Simulation summary

Compound & Symmetry & System & Method & Remark & Result \\
\hline
Sb$_{2}$AlNP$_{2}$ & #156 & - & r2SCAN+rVV10 & - & calculated electronic band gap 0.00 eV \\
YNbFe$_{4}$ & #216 & - & GGA-PBE & - & magnetic moment 0.96 μB/atom \\
Mo₃ReS₆Se₂ & Cm, no. 8 & +1.5% [100]/[010] shear strain & r2SCAN+D3(BJ) & - & avg. NN distance r$_{NN}$ 2.409 Å; min. Re–1NN distance 2.356 Å; longest Re–neighbour distance in the first coordination sphere 2.490 Å \\
TiRuIrAl & #99 & -1% strain applied along the [110] axis & GGA-PBEsol & - & mean transverse normal strain 0.265 % \\
RhIrO$_{4}$ & #65 & +2% (100) biaxial strain & GGA-PBE & - & volume per atom 11.1 Å³/atom \\
Pb2ZrTiO6 & Amm2 & - & r²SCAN & doubtful: the result may have an error that comes from the set-up or the analysis & CBM effective mass 0.54 m_e \\
VPtS$_{4}$ & #10 & under 6 GPa pressure & SCAN & - & magnetic moment 0.20 μB/atom \\
YInN$_{2}$ & #166 & under 3 GPa pressure & HSE06@PBE & - & calculated direct band gap 3.214 eV \\
Sc4AlInN6 & Pm & - & DFT-LDA & doubtful & CBM effective mass 0.38 m_e \\
GaB$_{2}$N$_{2}$P & #38 & - & DFT-LDA & doubtful & directional harmonic mean hole mass ⟨1/m$_{h}$*⟩⁻¹ 0.665 m_e \\
Al$_{2}$PAs & #216 & - & SevenNet-l3i5 (machine-learned potential) & - & volume per atom 22.0 Å³/atom \\
CoNiIn2 & P4/mmm & - & PET-OMat-S (machine-learned potential) & - & volume per atom 15.5 Å³/atom \\